Calculated properties

Within a tunnelling model on HSE06 with spin–orbit coupling, P for Ge in the film (site 2, with 3 Ti and 3 Si as neighbours) at a contact of amorphous Ti0.50(Si,Ge)0.50 on Si0.5Ge0.5, sample 17 is found to have a log₁₀ of the contact resistance-area product in Ω·cm² of -8.67. Within r2SCAN meta-GGA, In for Si in plane 3 (site 1, with 4 Si as neighbours) at a contact of amorphous Ti0.33Si0.67 on Si, sample 2 is found to have a volume change on adding the dopant of 2.10 Å³, an energy remaining after the dopant is removed of -1e-05 eV and a magnitude of the volume change remaining once the dopant is removed of 0.29 Å³. Within PET-MAD (a learned potential), a Σ3(112) grain boundary in Mo with S in hole 2, in a 2-fold cell is found to have a segregation energy normalized by the number of defects of 0.334 eV, a grain boundary energy of 0.804 J m⁻² and an excess volume ΔV/A of 0.672 Å. Within r2SCAN (our DFT code, relaxing), a Σ = 13 (134) molybdenum grain boundary with O inserted into interstice 3 is found to have a segregation energy normalized by the number of defects of -1.99 eV, an excess volume ΔV/A of 0.451 Å and a GB resistance-area product (RA) of 0.9993 fΩ m². oxygen on a monolayer of Pt on Ir(111), after 300 L of O2 at 600 K was studied in kinetic Monte Carlo on r2SCAN (VASP), where its θO equals 0.00 ML. Within PET-MAD (a learned potential, unrelaxed), Sb substituting for Si in plane 2 (site 1, 4 Si neighbors) at the a-Y0.33Si0.67/Si interface, sample 2 is found to have a segregation energy with respect to a bulk site of -0.189 eV. boron diffusion via Si⁰-Si³⁺-O in Si(110)/SiO2 interface model E (entry 1, d(Si-Si) = 2.34 Å, ∠Si-O-Si = 115°) at a strain of -3.0% and a net charge of +1 was studied in HSE06 (CP2K, on a learned potential's structure, mesh: 2), where its reaction energy ΔE for the diffusion step equals -0.453 eV and its migration barrier Em equals 1.23 eV. Within PET-MAD (a learned potential), a Σ5(210) grain boundary in Cu with its roomy atom taken out, in a 2-fold cell is found to have a segregation energy normalized by the number of defects of 0.149 eV, a grain boundary energy of 1.72 J m⁻² and an excess volume ΔV/A of 0.689 Å. the copper Σ5(100) twist boundary with interstitial sulfur at site 2 was studied in PET-MAD (a learned potential), where its segregation energy normalized by the number of defects equals -0.235 eV, its grain boundary energy equals 0.703 J m⁻² and its excess volume ΔV/A equals 0.591 Å. Within PET-MAD (a learned potential), the silicon atom jump along the Si⁰–Ge–O pathway, where germanium replaces Si³⁺, in model A of the Si(001)–SiO2 interface (entry 1, with Si–Si length 2.39 Å and Si–O–Si bond angle 118°) is found to have a reaction energy ΔE for the diffusion step of -0.499 eV and a migration barrier Em of 0.966 eV. the Sb-doped a-Ti0.50(Si,Ge)0.50/Si0.5Ge0.5 contact stack (wide sample 6, dopant occupying Ge site 20 in the film, next to 7 Ti, 1 Ge and 1 Si) was studied in a tunnelling model on r2SCAN (VASP, relaxed, spin orbit: False), where its log₁₀ of the contact resistance-area product in Ω·cm² equals -8.84. Within PET-MAD (a learned potential, unrelaxed), Ga-doped a-Ti0.62(Si,Ge)0.38/Si0.5Ge0.5 contact sample 3 (dopant on Si site 1, plane 2, coordination: 1 Ge + 3 Si) is found to have a segregation energy with respect to a bulk site of 0.0656 eV.